Relaxed structures from a DFT study of interstitial H next to interstitial O in Y2O3 (Ia-3)

They can include metastable forms, forms that only their symmetry keeps from distorting, and reference structures, such as a clean host or a free molecule. Many lattices were held, and may come from another functional. Learned potentials proposed many of the starting structures, and made any amorphous part.

A supercell with the defect (1 H, 97 O and 64 Y atoms, net moment 1 μB), relaxed in HSE06:
162
Lattice="0 -10.6089 -10.6089 -10.6089 10.6089 0 10.6089 0 -10.6089" pbc="T T T"
O 6.783 -6.681 -20.175
O 9.567 -9.109 -19.853
O 1.376 -1.054 -19.73
Y 7.604 -5.29 -18.578
Y -2.301 0.005 -18.587
Y 5.294 -2.664 -18.22
Y -0.004 2.668 -18.228
O 9.225 -6.337 -17.408
O 3.912 -4.272 -17.411
O -1.037 -1.487 -17.358
O 1.399 1.083 -17.441
O 6.344 -6.798 -17.298
O 1.045 -3.814 -17.3
O 6.786 -3.923 -16.952
O -1.486 1.396 -16.999
O 3.82 -1.379 -16.949
Y -2.646 -2.285 -15.956
Y 0.017 0.019 -15.973
Y 7.951 -7.632 -15.917
Y 0 -5.255 -15.877
Y 5.306 -5.314 -15.913
Y 2.648 -2.999 -15.906
Y -5.294 -0.011 -15.908
Y 5.301 0.001 -15.904
Y 2.661 2.316 -15.924
Y -0.005 5.296 -15.913
O 3.817 -6.693 -14.867
O -1.5 -3.895 -14.864
O 9.113 -3.932 -14.86
O 1.492 -1.355 -14.902
O -3.812 1.353 -14.865
O -1.402 -0.952 -14.626
O 1.068 1.497 -14.551
O 4.268 -3.816 -14.538
O -4.262 -1.531 -14.529
O 6.354 -1.485 -14.532
O -1.049 3.804 -14.54
O 3.917 -9.58 -14.425
O 6.686 -6.362 -14.425
O 1.386 -4.249 -14.426
O 3.947 1.058 -14.431
Y 5.312 -7.982 -13.622
Y -0.046 -2.55 -13.634
Y -2.311 -5.293 -13.261
Y 2.998 -5.298 -13.264
Y 2.348 -0.002 -13.275
Y 7.614 0.005 -13.254
Y -2.303 5.291 -13.269
Y -2.959 -0.137 -13.222
Y 0.004 -7.94 -12.905
Y -5.342 -2.659 -12.898
Y 5.321 -2.654 -12.919
Y -0.005 2.62 -12.932
O 1.391 -6.346 -12.086
O -3.918 -4.251 -12.095
O 6.696 -4.267 -12.104
O -1.418 -1.687 -12.076
O 1.245 -1.551 -12.055
O -6.746 -1.047 -12.088
O 3.99 -1.031 -12.109
O -1.421 1.078 -12.112
O 1.374 4.228 -12.096
O 4.272 -6.803 -11.99
O -0.977 -3.875 -11.989
O -4.292 1.46 -12.003
O 6.357 1.495 -11.993
O 4.251 3.796 -11.99
O -1.036 6.771 -11.99
O 3.838 -3.933 -11.66
O 6.817 -1.384 -11.655
O 1.435 1.326 -11.657
O -1.497 3.91 -11.652
O 1.492 -9.223 -11.648
O -1.488 -6.668 -11.649
O -4.007 -1.395 -11.587
Y -0.092 -0.277 -10.815
Y -2.748 2.318 -10.699
Y 2.661 -7.603 -10.607
Y -5.306 -5.3 -10.604
Y 0.018 -5.31 -10.573
Y 5.305 -5.303 -10.616
Y -2.651 -2.915 -10.639
Y -7.974 -2.312 -10.605
Y 2.697 -2.325 -10.605
Y -5.359 0 -10.609
Y 5.323 -0.004 -10.609
Y 7.957 2.318 -10.613
Y 2.644 2.955 -10.625
Y -0.009 5.291 -10.621
Y -2.648 7.601 -10.616
H -0.243 2.211 -9.771
O 3.816 1.367 -9.571
O -3.821 3.926 -9.577
O 1.489 6.646 -9.569
O -1.489 9.227 -9.589
O 1.501 -3.927 -9.545
O -6.802 1.397 -9.537
O -1.537 -1.341 -9.395
O -0.899 1.616 -9.352
O 1.057 -6.79 -9.223
O -4.291 -3.821 -9.218
O -6.374 -1.491 -9.216
O 4.272 -1.481 -9.222
O 1.353 -1.069 -9.165
O 0.977 3.717 -9.237
O -4.26 6.796 -9.234
O -1.382 -4.234 -9.124
O -3.871 1.069 -9.129
O 6.691 1.058 -9.125
O 3.892 4.24 -9.129
O -6.677 4.267 -9.113
O -1.381 6.335 -9.128
Y -0.006 -2.646 -8.272
Y 5.3 2.647 -8.307
Y -5.301 2.66 -8.299
Y -0.004 7.95 -8.321
Y -7.61 0 -7.952
Y 2.977 -0.009 -7.975
Y -3.002 5.309 -7.961
Y 2.307 5.303 -7.956
Y 2.312 -5.299 -7.946
Y -2.352 -0.024 -7.882
Y -5.308 7.959 -7.61
Y 0.043 2.7 -7.458
O -3.924 -1.047 -6.786
O 1.384 1.038 -6.764
O -1.377 4.286 -6.763
O -6.685 6.351 -6.789
O -3.929 9.57 -6.809
O 1.043 -3.813 -6.67
O -6.33 1.486 -6.683
O 4.258 1.477 -6.689
O -4.255 3.819 -6.685
O -1.048 -1.49 -6.625
O 3.802 -1.384 -6.356
O -1.48 1.402 -6.377
O -3.818 6.682 -6.366
O -9.119 3.934 -6.344
O 1.5 3.934 -6.325
Y -2.656 -2.322 -5.279
Y 0 -0.012 -5.275
Y 2.677 2.286 -5.285
Y -2.659 3.021 -5.292
Y -5.305 5.318 -5.302
Y -7.96 7.607 -5.298
O 1.481 -1.384 -4.253
O -3.798 1.384 -4.268
O -6.785 3.925 -4.264
O 1.037 1.499 -3.919
O -1.044 3.83 -3.919
O -6.368 6.78 -3.923
O -1.381 -1.049 -3.793
O -3.919 4.268 -3.814
O -9.237 6.34 -3.805
Y -0.002 -2.663 -2.992
Y -5.297 2.657 -3
Y -7.619 5.288 -2.651
Y 2.286 -0.001 -2.643
O -1.376 1.06 -1.495
O -9.587 9.115 -1.375
O -6.813 6.67 -1.043
Y -0.003 0.006 -0.002
